crystal; space group; functional; result
CaB4S7; Pmn21; r2SCAN meta-GGA; "S a-axis RMS displacement at 298 K 0.076 angstrom; rms displacement u_rms of S along [010] at T = 298 K 0.081 angstrom; rms vibrational amplitude of sulfur in the c direction at 298 K 0.076 angstrom"
Cu2ZnSiTe2S2; Fmm2; r2SCAN meta-GGA; "Si a-axis RMS displacement at 298 K 0.096 angstrom; rms displacement u_rms of Si along [010] at T = 298 K 0.088 angstrom; rms vibrational amplitude of silicon in the c direction at 298 K 0.090 angstrom; Te a-axis RMS displacement at 298 K 0.104 angstrom; rms displacement u_rms of Te along [010] at T = 298 K 0.091 angstrom; rms vibrational amplitude of tellurium in the c direction at 298 K 0.095 angstrom"
Ru2MgSr6O12; C2/m; r2SCAN meta-GGA; "Sr a-axis RMS displacement at 298 K 0.086 angstrom; rms displacement u_rms of Sr along [010] at T = 298 K 0.087 angstrom; rms vibrational amplitude of strontium in the c direction at 298 K 0.071 angstrom; Mg a-axis RMS displacement at 298 K 0.063 angstrom; rms displacement u_rms of Mg along [010] at T = 298 K 0.063 angstrom; rms vibrational amplitude of magnesium in the c direction at 298 K 0.075 angstrom"
YSO; P21/c; r2SCAN meta-GGA; "Y a-axis RMS displacement at 298 K 0.068 angstrom; rms displacement u_rms of Y along [010] at T = 298 K 0.066 angstrom; rms vibrational amplitude of yttrium in the c direction at 298 K 0.065 angstrom; Si a-axis RMS displacement at 298 K 0.061 angstrom; rms displacement u_rms of Si along [010] at T = 298 K 0.062 angstrom; rms vibrational amplitude of silicon in the c direction at 298 K 0.063 angstrom"
BaGe2F6; C2/c; r2SCAN meta-GGA; "Ba a-axis RMS displacement at 298 K 0.120 angstrom; rms displacement u_rms of Ba along [010] at T = 298 K 0.127 angstrom; rms vibrational amplitude of barium in the c direction at 298 K 0.118 angstrom; Ge a-axis RMS displacement at 298 K 0.126 angstrom; rms displacement u_rms of Ge along [010] at T = 298 K 0.166 angstrom; rms vibrational amplitude of germanium in the c direction at 298 K 0.145 angstrom"
BiAsO3; P21/c; r2SCAN+rVV10; "Bi a-axis RMS displacement at 298 K 0.097 angstrom; rms displacement u_rms of Bi along [010] at T = 298 K 0.104 angstrom; rms vibrational amplitude of bismuth in the c direction at 298 K 0.092 angstrom; As a-axis RMS displacement at 298 K 0.089 angstrom; rms displacement u_rms of As along [010] at T = 298 K 0.094 angstrom; rms vibrational amplitude of arsenic in the c direction at 298 K 0.082 angstrom"
Sc2BaSi3O10; P21/m; r2SCAN meta-GGA; "Si a-axis RMS displacement at 298 K 0.063 angstrom; rms displacement u_rms of Si along [010] at T = 298 K 0.067 angstrom; rms vibrational amplitude of silicon in the c direction at 298 K 0.063 angstrom; O a-axis RMS displacement at 298 K 0.084 angstrom; rms displacement u_rms of O along [010] at T = 298 K 0.088 angstrom; rms vibrational amplitude of oxygen in the c direction at 298 K 0.086 angstrom"
CsCr5Se8; C2/m; r2SCAN meta-GGA; "Se a-axis RMS displacement at 298 K 0.086 angstrom; rms displacement u_rms of Se along [010] at T = 298 K 0.082 angstrom; rms vibrational amplitude of selenium in the c direction at 298 K 0.089 angstrom"